First-principles data

| Compound | Space group | Functional | Density of states within about 0.2 eV of the Fermi level [states/eV per atom] | Spin polarisation near the Fermi level [%] | Largest spin moment on one atom [μB] |
|---|---|---|---|---|---|
| Cu3NCl2I | Pm | r2SCAN | 0.485 | -19.40 | 0.343 |